We ran r2SCAN meta-GGA on interstitial Mo at the perfect 60° dislocation in Si (elemental silicon) in Fd-3m (Burgers vector 1/2⟨110⟩, line along ⟨110⟩, glide plane (111), core structure: glide set, with a 5/7 ring and its core atoms paired along the line, one defect per 15.4 Å of line) (remark: this method missed its lab check) and found that its binding energy to the dislocation in charge state +1 (positive = attractive) is 0.52 eV.
When a Ge dangling bond (backed by two Ge and one O) near the interface of HfO2 on Ge(001) (0.4 Å into the Ge from interface 2, the lower (001) face of Ge against HfO2, total charge 0, reaction: Ge-H + HF → Ge-F + H2) is calculated with r2SCAN+rVV10 (remark: one path at one site in one model; an end point may not be fully relaxed; may include a change elsewhere in the stack; not checked against measurements), the energy of the separated products relative to the separated reactants is -0.20 eV.